Calculated properties

tetragonal lutetium orthophosphate (space group No. 88) by r2SCAN with spin–orbit coupling → valence spin splitting 0.00 meV, valence spin splitting coefficient α 0.00 eV Å, conduction spin splitting 0.00 meV, conduction spin splitting coefficient α 0.00 eV Å
NaV2O6H (space group C2/c) by r2SCAN with spin–orbit coupling → valence spin splitting 0.00 meV, valence spin splitting coefficient α 0.00 eV Å, conduction spin splitting 0.00 meV, conduction spin splitting coefficient α 0.00 eV Å
monoclinic K2InP2S7 (space group No. 12) by r2SCAN with spin–orbit coupling → valence spin splitting 0.00 meV, valence spin splitting coefficient α 0.00 eV Å, conduction spin splitting 0.00 meV, conduction spin splitting coefficient α 0.00 eV Å
trigonal RbCaScCl6 (space group No. 163) by r2SCAN with spin–orbit coupling → valence spin splitting 0.00 meV, valence spin splitting coefficient α 0.00 eV Å, conduction spin splitting 0.00 meV, conduction spin splitting coefficient α 0.00 eV Å
monoclinic CeI2Br6 (space group No. 15) by r2SCAN with spin–orbit coupling → valence spin splitting 0.00 meV, valence spin splitting coefficient α 0.00 eV Å, conduction spin splitting 0.00 meV, conduction spin splitting coefficient α 0.00 eV Å
RbGa(HPO3)2 (space group P63mc) by r2SCAN with spin–orbit coupling → valence spin splitting 0.00 meV, conduction spin splitting 0.00 meV
trigonal Tl2Ba3UO9 (space group No. 164) by r2SCAN with spin–orbit coupling → valence spin splitting 0.00 meV, valence spin splitting coefficient α 0.00 eV Å, conduction spin splitting 0.00 meV, conduction spin splitting coefficient α 0.00 eV Å
Na2MgAlF7 weberite by r2SCAN with spin–orbit coupling → valence spin splitting 0.00 meV, valence spin splitting coefficient α 0.00 eV Å, conduction spin splitting 0.00 meV, conduction spin splitting coefficient α 0.00 eV Å